Relaxed structures from a DFT study of these cases:
- an N dangling bond (backed by three Ga) with added F near the interface of Al2SiO5 on GaN(0001)
- an N dangling bond (backed by three Ga) near the interface of Al2SiO5 on GaN(0001)

They can include metastable forms and reference structures, such as a clean host or a free molecule. Learned potentials proposed many of the starting structures, and made any amorphous part.

A periodic cell (Al30FGa75H3N75O76Si15, charge -2), relaxed in r2SCAN:
275
Lattice="11.4785 0 0 -0.4415 11.47 0 0.5053 -0.5656 23.5528" pbc="T T T"
N 5.037 6.304 0.043
N 1.041 10.119 0.043
N 3.61 0.89 0.118
N 0.499 1.663 0.068
N 2.762 3.945 0.083
N 10.331 7.829 0.066
N 7.276 8.553 0.054
N 9.42 10.85 0.086
N 8.128 5.505 0.342
Ga 8.497 0.713 0.49
Ga 5.408 1.469 0.517
Ga 7.581 3.758 0.503
Ga 3.688 7.531 0.54
Ga 10.697 2.992 0.639
Ga 4.535 4.545 0.601
Ga 1.482 5.269 0.628
Ga 9.882 5.966 0.599
Ga 6.792 6.758 0.622
Ga 5.913 9.804 0.565
Ga 2.845 10.551 0.627
Ga 2.282 2.2 0.684
Ga 0.623 8.31 0.665
Ga 8.972 9.047 0.709
Ga -0.292 11.372 0.7
N 8.508 0.666 2.486
N 5.426 1.425 2.51
N 7.607 3.672 2.548
N 5.884 9.871 2.543
N 2.318 2.188 2.633
N 10.711 2.966 2.6
N 4.543 4.492 2.591
N 1.475 5.279 2.597
N 9.911 6.041 2.615
N 6.738 6.821 2.639
N 3.645 7.561 2.556
N 0.597 8.331 2.607
N 8.982 9.084 2.642
N 2.786 10.603 2.593
N -0.311 11.367 2.634
Ga 8.086 5.501 3.05
Ga 6.75 0.175 3.171
Ga 3.67 0.918 3.196
Ga 0.554 1.693 3.24
Ga 8.931 2.45 3.175
Ga 5.861 3.212 3.175
Ga 2.788 3.987 3.203
Ga 11.186 4.755 3.214
Ga 4.982 6.288 3.178
Ga 1.916 7.052 3.23
Ga 10.311 7.804 3.238
Ga 7.191 8.579 3.211
Ga 4.118 9.329 3.184
Ga 1.032 10.106 3.242
Ga 9.384 10.88 3.212
N 6.747 0.174 5.148
N 8.953 2.449 5.149
N 8.076 5.512 5.113
N 3.656 0.923 5.172
N 0.563 1.684 5.203
N 5.851 3.219 5.151
N 2.768 3.98 5.176
N 11.177 4.744 5.177
N 4.966 6.284 5.157
N 1.893 7.056 5.192
N 10.295 7.829 5.2
N 7.187 8.595 5.18
N 4.101 9.346 5.162
N 1.013 10.115 5.201
N 9.391 10.883 5.175
Ga 7.626 3.74 5.741
Ga 9.831 6.023 5.747
Ga 6.746 6.783 5.739
Ga 11.595 -0.097 5.826
Ga 8.509 0.681 5.793
Ga 5.417 1.447 5.781
Ga 2.334 2.201 5.808
Ga 10.712 2.967 5.784
Ga 4.535 4.504 5.773
Ga 1.457 5.265 5.795
Ga 3.669 7.561 5.798
Ga 0.58 8.333 5.827
Ga 8.951 9.095 5.797
Ga 5.859 9.859 5.794
Ga 2.781 10.612 5.819
N 5.399 1.455 7.74
N 10.714 2.97 7.747
N 7.618 3.729 7.721
N 4.519 4.508 7.738
N 9.846 6.033 7.715
N 6.723 6.796 7.72
N 11.581 -0.101 7.804
N 8.513 0.682 7.754
N 2.321 2.198 7.792
N 1.454 5.274 7.753
N 3.66 7.563 7.754
N 0.585 8.354 7.79
N 8.946 9.093 7.763
N 5.844 9.867 7.759
N 2.764 10.611 7.797
Ga 11.165 4.758 8.345
Ga 8.066 5.53 8.296
Ga 6.734 0.192 8.351
Ga 3.658 0.919 8.412
Ga 0.538 1.691 8.392
Ga 8.949 2.472 8.367
Ga 5.841 3.244 8.355
Ga 2.769 4.002 8.387
Ga 4.963 6.28 8.392
Ga 1.906 7.057 8.391
Ga 10.287 7.817 8.352
Ga 7.17 8.576 8.364
Ga 4.089 9.325 8.429
Ga 9.363 10.864 8.429
Ga 1.004 10.133 8.469
N 8.079 5.547 10.235
N 6.723 0.228 10.281
N 8.956 2.491 10.34
N 5.823 3.264 10.312
N 11.176 4.755 10.306
N 1.902 7.059 10.33
N 10.312 7.811 10.296
N 7.152 8.574 10.319
N 3.65 0.915 10.392
N 0.511 1.689 10.364
N 2.749 4.005 10.363
N 4.943 6.263 10.363
N 4.084 9.301 10.386
N 9.313 10.859 10.415
N 0.984 10.169 10.493
Ga 9.837 6.039 10.843
Ga 5.416 1.468 10.946
Ga 2.295 2.206 10.883
Ga 7.605 3.793 10.852
Ga 6.723 6.778 10.886
Ga 0.581 8.322 10.945
Ga 5.854 9.89 10.918
Ga 8.448 0.72 10.976
Ga 10.707 3.007 10.967
Ga 4.509 4.508 11.037
Ga 1.441 5.302 10.952
Ga 8.924 9.017 11.011
Ga 11.49 -0.067 11.05
Ga 3.645 7.528 11.115
Ga 2.82 10.589 11.108
H 9.066 8.668 12.492
O 5.973 10.392 12.63
O 2.228 2.105 12.747
O 7.569 3.84 12.703
O 9.792 5.681 12.694
O 6.829 6.409 12.677
O 5.46 1.83 12.808
O 1.182 5.462 12.849
O 0.898 8.183 12.768
O 11.071 0.374 12.904
O 8.341 1.103 12.851
O 11.097 3.16 12.878
O 4.159 4.168 12.908
O 3.544 7.1 12.896
O 3.28 10.405 12.877
Al 7.11 2.283 13.44
Al 0.607 1.777 13.502
Al 11.141 4.836 13.476
Al 8.189 5.447 13.495
Al 3.864 2.252 13.599
Al 2.129 6.67 13.794
Al 9.492 0.19 13.9
O 8.118 10.099 13.995
Si 6.432 10.089 14.11
Si 0.515 8.835 14.2
Al 6.343 7.046 14.285
Si 4.257 4.772 14.441
O 1.3 10.226 14.427
Si 2.847 10.795 14.362
O 10.464 8.927 14.534
O 3.464 0.891 14.615
O 8.119 7.057 14.605
O 5.911 8.652 14.601
O 5.539 5.607 14.842
O 8.728 4.498 14.87
Al 8.801 8.656 14.88
O 7.079 2.417 15.117
O 4.068 3.261 15.133
O 2.921 5.517 15.07
O 1.127 7.555 15.089
O 6.478 -0.298 15.213
O 0.759 1.684 15.171
O 11.199 5.232 15.243
O 9.684 0.753 15.487
O 3.518 10.274 15.819
Si 9.763 4.754 16.006
O 8.467 9.276 16.419
Al 0.08 6.758 16.462
Al 0.997 0.789 16.566
Si 6.639 2.454 16.62
Al 5.561 -0.311 16.67
Al 3.548 2.413 16.743
O 5.259 1.534 16.835
O 10.092 3.356 16.799
O 1.758 3.505 16.871
O 9.707 6.134 16.901
O 0.712 10.546 16.869
Al 9.452 1.353 17.05
Al 2.757 5.052 16.951
O 2.638 0.96 17.258
O 6.527 3.902 17.268
O 1.469 6.209 17.416
O 11.103 8.153 17.417
Al 2.592 10.622 17.354
O 7.744 1.65 17.585
Al 11.705 3.234 17.636
O 3.902 6.526 17.567
O 6.749 6.843 17.623
O 3.924 3.857 17.78
O 11.293 1.398 17.868
Si 8.121 9.737 17.879
O 6.518 10.23 17.92
Si 0.357 9.41 18.001
O 9.394 -0.27 18.203
Al 8.452 6.76 18.206
O 2 9.042 18.173
O 4.14 10.797 18.183
Si 5.341 6.839 18.392
Al 2.5 7.331 18.44
Al 5.459 4.046 18.643
O 8.458 8.458 18.817
O 11.361 4.175 19.032
O 4.816 8.217 19.088
Al 5.269 9.892 19.146
O 8.904 5.353 19.211
O 11.224 10.21 19.222
Al 10.727 0.173 19.304
O 9.215 2.628 19.414
Al 7.565 1.926 19.493
O 5.444 5.609 19.458
O 6.006 2.72 19.64
Si 9.855 4.16 19.649
O 2.141 6.955 20.032
O 7.652 0.361 20.312
O 10.713 0.979 20.907
O 5.488 10.088 20.909
O 10.277 3.837 21.244
O 1.703 -0.385 21.302
O 1.558 2.57 21.307
O 7.627 2.567 21.329
O 2.399 4.704 21.329
O 9.479 7.292 21.269
O 6.263 7.605 21.333
O 3.024 9.171 21.323
O 0.339 8.603 21.443
O 8.115 9.702 21.394
O 4.552 1.83 21.515
Al 9.411 2.249 21.535
O 5.011 4.142 21.501
F 7.308 5.336 21.459
Al 5.666 5.849 21.543
O 0.414 6.019 21.501
Si 2.443 6.329 21.495
O 4.056 6.743 21.542
Si 6.922 10.754 21.478
Si 5.946 2.757 21.562
Al 0.603 4.191 21.628
Al 4.654 8.484 21.605
Al 3.347 3.211 21.739
Al 7.936 7.976 21.7
Al 0.888 1.038 21.751
Si 1.578 9.604 21.815
Si 10.944 7.292 21.864
H 4.117 0.435 22.646
H 9.912 10.198 22.619
N 7.228 -0.375 23.255
N 9.471 1.915 23.409
N 6.286 2.675 23.443
N 2.363 6.509 23.407
N 11.75 4.148 23.54
N 4.669 8.764 23.527

A periodic cell (Al30FGa75H3N75O76Si15, charge -1, net moment 1 μB), relaxed in r2SCAN:
275
Lattice="11.4785 0 0 -0.4415 11.47 0 0.5053 -0.5656 23.5528" pbc="T T T"
N 7.276 8.551 0.048
N 1.041 10.119 0.033
N 3.604 0.888 0.108
N 0.496 1.663 0.055
N 2.757 3.944 0.073
N 5.022 6.302 0.053
N 10.33 7.828 0.055
N 9.422 10.849 0.076
N 8.117 5.501 0.301
Ga 8.497 0.702 0.488
Ga 5.396 1.454 0.517
Ga 7.553 3.682 0.493
Ga 3.674 7.54 0.534
Ga 10.697 2.986 0.624
Ga 4.522 4.539 0.6
Ga 1.484 5.268 0.616
Ga 9.944 5.986 0.593
Ga 6.736 6.805 0.642
Ga 5.908 9.81 0.559
Ga 2.844 10.549 0.619
Ga 2.278 2.198 0.676
Ga 0.628 8.318 0.656
Ga 8.972 9.055 0.702
Ga -0.29 11.373 0.692
N 8.503 0.674 2.479
N 5.428 1.427 2.505
N 7.613 3.714 2.509
N 3.643 7.562 2.549
N 5.883 9.866 2.536
N 2.314 2.189 2.623
N 10.706 2.967 2.583
N 4.535 4.494 2.584
N 1.462 5.282 2.584
N 9.865 6.029 2.575
N 6.754 6.803 2.623
N 0.589 8.325 2.596
N 8.978 9.087 2.631
N 2.783 10.602 2.584
N -0.314 11.367 2.624
Ga 6.747 0.172 3.171
Ga 3.665 0.918 3.194
Ga 0.551 1.692 3.235
Ga 8.931 2.456 3.164
Ga 5.854 3.217 3.164
Ga 2.777 3.986 3.201
Ga 11.177 4.751 3.201
Ga 8.075 5.504 3.164
Ga 4.972 6.286 3.175
Ga 1.913 7.052 3.228
Ga 10.302 7.807 3.226
Ga 7.191 8.583 3.21
Ga 4.113 9.332 3.185
Ga 1.028 10.105 3.238
Ga 9.383 10.885 3.21
N 6.744 0.174 5.141
N 8.944 2.455 5.131
N 5.855 3.223 5.134
N 8.071 5.512 5.141
N 4.968 6.286 5.146
N 3.651 0.925 5.164
N 0.557 1.688 5.194
N 2.764 3.982 5.168
N 11.167 4.75 5.158
N 1.89 7.056 5.183
N 10.289 7.822 5.181
N 7.183 8.59 5.17
N 4.098 9.346 5.157
N 1.008 10.115 5.192
N 9.387 10.883 5.167
Ga 11.592 -0.095 5.825
Ga 8.506 0.682 5.79
Ga 5.413 1.447 5.777
Ga 2.329 2.202 5.808
Ga 10.707 2.97 5.78
Ga 7.619 3.729 5.763
Ga 4.532 4.505 5.771
Ga 1.452 5.266 5.792
Ga 9.838 6.027 5.768
Ga 6.733 6.792 5.763
Ga 3.664 7.562 5.797
Ga 0.576 8.334 5.823
Ga 8.948 9.094 5.795
Ga 5.854 9.86 5.795
Ga 2.777 10.613 5.818
N 8.511 0.684 7.746
N 5.397 1.457 7.732
N 10.709 2.973 7.738
N 7.615 3.729 7.725
N 4.518 4.509 7.731
N 1.449 5.274 7.746
N 9.844 6.034 7.718
N 6.72 6.797 7.725
N 3.658 7.562 7.749
N 11.579 -0.099 7.796
N 2.318 2.2 7.785
N 0.581 8.354 7.782
N 8.944 9.092 7.755
N 5.843 9.867 7.754
N 2.762 10.612 7.791
Ga 8.064 5.53 8.307
Ga 6.732 0.194 8.351
Ga 3.656 0.92 8.41
Ga 0.535 1.693 8.39
Ga 8.949 2.471 8.374
Ga 5.836 3.244 8.362
Ga 2.766 4.003 8.387
Ga 11.165 4.757 8.352
Ga 4.958 6.279 8.399
Ga 1.902 7.057 8.39
Ga 10.286 7.82 8.358
Ga 7.169 8.579 8.37
Ga 4.087 9.325 8.428
Ga 9.361 10.866 8.426
Ga 1.002 10.134 8.467
N 8.078 5.547 10.239
N 6.722 0.228 10.278
N 8.955 2.491 10.34
N 5.821 3.265 10.313
N 11.175 4.755 10.307
N 1.9 7.06 10.327
N 10.31 7.811 10.296
N 7.152 8.574 10.321
N 3.649 0.916 10.387
N 0.509 1.69 10.359
N 2.748 4.007 10.36
N 4.942 6.262 10.364
N 4.083 9.3 10.383
N 9.312 10.86 10.408
N 0.982 10.169 10.486
Ga 9.837 6.039 10.85
Ga 5.414 1.468 10.948
Ga 2.294 2.206 10.882
Ga 7.603 3.793 10.858
Ga 6.722 6.779 10.892
Ga 0.58 8.323 10.947
Ga 5.851 9.89 10.92
Ga 11.489 -0.066 11.048
Ga 8.446 0.719 10.977
Ga 10.706 3.007 10.972
Ga 4.506 4.509 11.042
Ga 1.44 5.303 10.956
Ga 8.923 9.019 11.014
Ga 3.643 7.528 11.116
Ga 2.818 10.59 11.104
H 9.071 8.677 12.495
O 5.979 10.39 12.631
O 2.229 2.102 12.745
O 7.57 3.837 12.708
O 9.793 5.68 12.698
O 6.831 6.406 12.68
O 5.461 1.829 12.809
O 0.898 8.184 12.767
O 11.074 0.373 12.901
O 8.344 1.098 12.851
O 11.098 3.159 12.879
O 4.157 4.166 12.912
O 1.183 5.461 12.853
O 3.545 7.096 12.895
O 3.279 10.406 12.871
Al 7.112 2.278 13.441
Al 0.609 1.777 13.503
Al 11.141 4.835 13.482
Al 8.191 5.443 13.502
Al 3.864 2.252 13.6
Al 2.133 6.667 13.797
Al 9.496 0.185 13.899
O 8.122 10.094 14.004
Si 6.436 10.085 14.112
Si 0.516 8.834 14.2
Al 6.344 7.043 14.288
Si 4.26 4.77 14.446
O 1.3 10.226 14.427
Si 2.846 10.795 14.357
O 10.466 8.918 14.541
O 3.466 0.89 14.615
O 8.12 7.049 14.612
O 5.913 8.649 14.605
O 5.544 5.602 14.848
O 8.741 4.489 14.873
Al 8.803 8.649 14.886
O 7.09 2.412 15.12
O 4.068 3.259 15.138
O 2.926 5.517 15.08
O 1.135 7.555 15.089
O 6.484 -0.3 15.214
O 0.766 1.694 15.172
O 11.202 5.235 15.251
O 9.695 0.748 15.486
O 3.519 10.274 15.815
Si 9.768 4.752 16.015
O 8.47 9.258 16.431
Al 0.086 6.758 16.456
Al 1.002 0.796 16.565
Si 6.649 2.452 16.62
Al 5.548 -0.309 16.654
Al 3.554 2.412 16.747
O 5.267 1.535 16.84
O 10.098 3.362 16.825
O 1.758 3.506 16.897
O 9.707 6.127 16.915
O 0.712 10.55 16.872
Al 9.46 1.342 17.048
Al 2.76 5.049 16.956
O 2.644 0.96 17.26
O 6.544 3.897 17.277
Al 2.591 10.62 17.349
O 1.472 6.207 17.42
O 11.106 8.149 17.415
O 7.755 1.65 17.593
O 3.909 6.521 17.602
O 6.748 6.848 17.633
Al 11.707 3.237 17.663
O 3.935 3.86 17.783
O 11.297 1.397 17.876
Si 8.127 9.729 17.888
O 6.531 10.232 17.937
Si 0.36 9.407 17.996
O 9.401 -0.276 18.205
Al 8.455 6.76 18.204
O 2.003 9.039 18.169
O 4.143 10.789 18.175
Si 5.351 6.839 18.415
Al 2.493 7.328 18.442
Al 5.468 4.045 18.64
O 8.463 8.453 18.834
O 11.362 4.167 19.078
O 4.826 8.213 19.127
Al 5.272 9.89 19.138
O 8.885 5.353 19.233
O 11.231 10.199 19.226
Al 10.739 0.164 19.296
O 9.217 2.626 19.442
Al 7.566 1.93 19.481
O 5.488 5.602 19.483
O 6 2.708 19.641
Si 9.844 4.166 19.669
O 2.14 6.966 20.041
O 7.705 0.399 20.361
O 10.721 0.973 20.901
O 5.506 10.104 20.9
O 1.715 -0.381 21.295
O 1.555 2.574 21.297
O 7.619 2.616 21.337
O 10.248 3.845 21.272
O 2.403 4.706 21.318
O 9.478 7.28 21.273
O 6.272 7.6 21.328
O 3.032 9.174 21.317
O 0.34 8.606 21.439
O 8.125 9.704 21.404
O 4.541 1.835 21.511
Al 9.4 2.225 21.497
Si 5.939 2.752 21.546
O 5.03 4.148 21.508
Al 5.68 5.851 21.547
O 0.403 6.013 21.492
Si 2.456 6.33 21.49
O 4.067 6.739 21.543
Si 6.934 10.758 21.483
Al 0.598 4.19 21.592
F 7.363 5.375 21.626
Al 4.661 8.485 21.58
Al 0.892 1.038 21.737
Al 3.342 3.213 21.729
Al 7.94 7.98 21.687
Si 10.95 7.293 21.846
Si 1.585 9.607 21.803
H 4.11 0.431 22.636
H 9.911 10.2 22.609
N 7.228 -0.379 23.26
N 9.463 1.91 23.392
N 6.271 2.664 23.445
N 2.358 6.509 23.397
N 11.748 4.146 23.524
N 4.67 8.763 23.512

A periodic cell (Al30FGa75H3N75O76Si15), relaxed in r2SCAN:
275
Lattice="11.4785 0 0 -0.4415 11.47 0 0.5053 -0.5656 23.5528" pbc="T T T"
N 7.277 8.569 0.048
N 1.048 10.123 0.025
N 3.6 0.893 0.094
N 0.491 1.674 0.062
N 2.754 3.956 0.063
N 8.036 5.543 0.125
N 10.326 7.835 0.056
N 9.424 10.857 0.071
Ga 8.494 0.7 0.503
Ga 5.39 1.447 0.521
Ga 7.54 3.665 0.486
Ga 3.669 7.557 0.502
Ga 10.672 2.984 0.611
Ga 4.521 4.535 0.593
Ga 1.469 5.269 0.618
Ga 9.926 5.995 0.574
Ga 5.9 9.829 0.555
Ga 2.855 10.547 0.598
Ga 2.276 2.203 0.675
Ga 6.691 6.872 0.714
Ga 0.626 8.327 0.66
Ga 8.974 9.071 0.708
Ga -0.285 11.378 0.69
N 8.496 0.678 2.482
N 5.423 1.434 2.501
N 7.608 3.734 2.479
N 9.831 6.025 2.538
N 3.642 7.561 2.517
N 5.874 9.868 2.529
N 2.31 2.192 2.616
N 10.691 2.969 2.569
N 4.531 4.503 2.566
N 1.449 5.282 2.577
N 6.738 6.811 2.64
N 0.58 8.326 2.592
N 8.97 9.093 2.631
N 2.783 10.601 2.565
N -0.318 11.37 2.618
Ga 6.739 0.175 3.171
Ga 3.658 0.918 3.19
Ga 0.543 1.698 3.227
Ga 8.92 2.464 3.161
Ga 5.85 3.224 3.158
Ga 2.768 3.989 3.197
Ga 11.158 4.753 3.189
Ga 8.061 5.507 3.181
Ga 4.952 6.287 3.191
Ga 1.907 7.053 3.216
Ga 10.29 7.804 3.217
Ga 7.185 8.6 3.223
Ga 4.106 9.331 3.18
Ga 1.025 10.108 3.232
Ga 9.381 10.891 3.214
N 6.737 0.174 5.134
N 8.934 2.46 5.124
N 5.849 3.227 5.124
N 11.155 4.753 5.144
N 8.061 5.514 5.14
N 4.958 6.285 5.146
N 4.091 9.343 5.147
N 3.645 0.925 5.156
N 0.548 1.693 5.182
N 2.758 3.984 5.158
N 1.885 7.055 5.169
N 10.278 7.818 5.168
N 7.176 8.591 5.171
N 1.001 10.115 5.183
N 9.38 10.885 5.164
Ga 11.587 -0.091 5.817
Ga 8.498 0.685 5.787
Ga 5.408 1.448 5.772
Ga 2.321 2.203 5.8
Ga 10.699 2.972 5.777
Ga 7.611 3.729 5.768
Ga 4.523 4.502 5.774
Ga 1.443 5.266 5.785
Ga 9.831 6.027 5.77
Ga 6.724 6.795 5.769
Ga 3.653 7.562 5.796
Ga 0.568 8.331 5.811
Ga 8.943 9.095 5.794
Ga 5.847 9.863 5.793
Ga 2.77 10.613 5.811
N 8.503 0.687 7.741
N 5.396 1.456 7.726
N 10.704 2.972 7.737
N 7.61 3.729 7.724
N 4.509 4.504 7.732
N 1.442 5.269 7.74
N 9.836 6.031 7.716
N 6.713 6.795 7.726
N 3.65 7.556 7.742
N 8.937 9.091 7.75
N 5.84 9.866 7.747
N 11.571 -0.095 7.784
N 2.312 2.198 7.776
N 0.569 8.347 7.768
N 2.755 10.609 7.78
Ga 8.057 5.53 8.311
Ga 6.728 0.191 8.351
Ga 3.652 0.92 8.393
Ga 0.533 1.692 8.39
Ga 8.944 2.47 8.376
Ga 5.831 3.242 8.361
Ga 2.755 3.996 8.39
Ga 11.158 4.756 8.354
Ga 4.95 6.277 8.4
Ga 1.892 7.054 8.385
Ga 10.275 7.817 8.356
Ga 7.163 8.578 8.372
Ga 4.084 9.32 8.41
Ga 0.987 10.129 8.443
Ga 9.354 10.868 8.416
N 8.072 5.545 10.241
N 6.723 0.22 10.283
N 8.954 2.49 10.345
N 5.82 3.262 10.311
N 11.169 4.754 10.309
N 1.891 7.057 10.323
N 10.294 7.808 10.294
N 7.146 8.57 10.322
N 3.653 0.911 10.369
N 0.514 1.687 10.367
N 2.737 3.991 10.369
N 4.935 6.258 10.364
N 4.082 9.293 10.357
N 9.306 10.864 10.392
N 0.96 10.16 10.454
Ga 5.418 1.464 10.937
Ga 2.301 2.187 10.896
Ga 7.601 3.793 10.863
Ga 9.829 6.037 10.855
Ga 6.716 6.775 10.898
Ga 0.565 8.319 10.933
Ga 5.843 9.884 10.922
Ga 11.478 -0.072 11.038
Ga 8.448 0.717 10.977
Ga 10.708 3.004 10.973
Ga 4.5 4.501 11.035
Ga 1.435 5.3 10.958
Ga 8.917 9.027 11.009
Ga 2.795 10.578 11.023
Ga 3.636 7.529 11.105
H 9.076 8.766 12.504
O 5.925 10.349 12.647
O 7.581 3.836 12.715
O 9.793 5.682 12.706
O 6.831 6.402 12.687
O 5.483 1.831 12.8
O 2.274 1.967 12.773
O 0.843 8.173 12.762
O 3.158 10.329 12.797
O 11.048 0.366 12.896
O 8.339 1.077 12.861
O 11.135 3.155 12.882
O 4.134 4.144 12.897
O 1.185 5.466 12.857
O 3.535 7.109 12.889
Al 7.129 2.279 13.441
Al 0.606 1.746 13.497
Al 11.145 4.836 13.486
Al 8.195 5.444 13.52
Al 3.894 2.199 13.608
Al 2.114 6.702 13.784
Al 9.482 0.156 13.914
Si 6.388 10.061 14.133
O 8.074 10.085 14.071
Si 0.434 8.832 14.182
Al 6.309 7.014 14.292
O 1.137 10.295 14.337
Si 2.724 10.711 14.264
Si 4.214 4.753 14.423
O 3.749 0.731 14.63
O 5.89 8.62 14.632
O 10.397 8.852 14.57
O 8.078 7.02 14.657
O 5.515 5.557 14.84
O 8.778 4.472 14.871
Al 8.735 8.629 14.969
O 7.094 2.403 15.125
O 3.961 3.242 15.114
O 2.916 5.545 15.083
O 1.13 7.599 15.084
O 6.404 -0.306 15.209
O 0.889 1.679 15.153
O 11.22 5.25 15.258
O 9.77 0.732 15.493
O 3.314 10.114 15.704
Si 9.793 4.733 16.026
Al 5.039 0 16.17
Al 0.095 6.761 16.442
O 8.452 9.242 16.519
Al 1.013 0.767 16.552
Si 6.667 2.473 16.63
O 5.2 1.694 16.8
Al 3.475 2.519 16.799
O 10.141 3.347 16.821
O 1.806 3.514 16.943
Al 2.793 5.115 16.944
O 0.705 10.523 16.879
O 9.724 6.088 16.956
Al 9.454 1.243 17.075
O 2.701 0.921 17.175
O 6.628 3.916 17.311
Al 2.566 10.527 17.321
O 1.492 6.226 17.41
O 11.13 8.134 17.42
O 7.744 1.614 17.591
Al 0.25 3.229 17.672
O 3.941 6.606 17.654
O 3.975 3.964 17.77
O 6.782 6.903 17.762
O 11.381 1.399 17.889
O 4.23 10.761 17.897
Si 0.355 9.391 18.021
Si 8.26 9.657 18.028
O 9.521 -0.282 18.221
O 2.007 9.037 18.206
Al 8.515 6.719 18.261
O 6.794 10.165 18.372
Si 5.367 6.902 18.503
Al 2.477 7.333 18.459
Al 5.506 4.072 18.638
O 8.729 8.363 18.889
O 11.376 4.172 19.078
Al 5.278 9.958 19.054
Al 10.834 0.186 19.308
O 8.863 5.3 19.315
O 4.83 8.26 19.274
O 11.282 10.19 19.266
O 9.241 2.581 19.41
Al 7.568 1.957 19.451
O 5.491 5.615 19.536
O 5.967 2.668 19.6
Si 9.864 4.116 19.68
O 2.09 6.979 20.044
O 7.879 0.585 20.595
O 10.753 0.963 20.909
O 5.52 10.191 20.873
O 1.722 -0.359 21.303
O 1.57 2.574 21.297
O 7.606 2.845 21.287
O 10.277 3.759 21.261
O 2.41 4.714 21.308
O 9.496 7.3 21.279
O 6.355 7.455 21.316
O 3.036 9.23 21.279
O 0.36 8.608 21.444
O 8.108 9.717 21.379
O 4.533 1.866 21.497
Al 9.335 2.13 21.451
Si 5.943 2.761 21.537
O 5.076 4.17 21.497
Al 5.504 5.886 21.541
O 0.415 6.012 21.512
Si 2.379 6.338 21.495
O 4.001 6.8 21.526
Al 4.663 8.531 21.473
Si 6.947 10.796 21.502
Al 0.59 4.166 21.588
Al 3.319 3.207 21.726
Al 7.973 8.014 21.691
Al 0.892 1.049 21.753
Si 1.593 9.628 21.797
Si 10.962 7.308 21.852
F 8.244 5.219 22.249
H 4.106 0.432 22.623
H 9.917 10.216 22.604
N 7.228 -0.385 23.28
N 9.432 1.901 23.371
N 6.266 2.65 23.424
N 2.347 6.508 23.396
N 11.729 4.148 23.518
N 5.547 5.737 23.544
N 4.684 8.766 23.451
